Computed values

| crystal | system | theory | remark | activation barrier (from the adsorbed state) [eV] | transition-state energy (relative to the separated reactants) [eV] | reverse barrier (from the adsorbed products) [eV] | overall barrier (largest rise from any state to a later one, desorption included) [eV] |
|---|---|---|---|---|---|---|---|
| (2×1) dimer reconstruction of silicon (100) bearing one chemisorbed hydrogen atom on each dimer atom | reaction Si-H* + Mg(EtCp)2 → Si-Mg(EtCp)* + EtCpH (ligand exchange on a hydrogen-ended surface), cell area 1.18 nm² | rev-vdW-DF2//r²SCAN+rVV10 | not checked against measurements | 1.20 | 0.46 | 0.63 | 1.20 |